With rev-vdW-DF2, we obtain for CH$_{3}$C(C)CC(CH)CH$_{2}$(ads) → CH$_{2}$C(C)CC(CH)CH$_{2}$(ads) + H(ads) on the Ru(10-15) surface (remark: this method missed its lab check) an E$_{a}$ from the adsorbed reactant of 0.42 eV.